PET-OMAD-S (machine-learned potential) gives trigonal ScAlN2 in P3m1, #156 a cell volume per atom of 12.3 Å3/atom. GGA-PBEsol gives B2 MgAg in Pm-3m (on the lattice of MgHg) a DOS within ~0.2 eV of EF of 0.302 states/eV per atom and an average electron speed at the Fermi level of 12.40 10⁵ m/s.